DFT results

Compound  Symmetry  Theory  Remark  Highest-frequency Γ mode without LO–TO splitting [cm⁻¹]
PbSnS2  R-3m  LDA  without LO-TO splitting  232
KNaMg2As2  P4mm  PET-OMAD-S (machine-learned potential)  without LO-TO splitting  299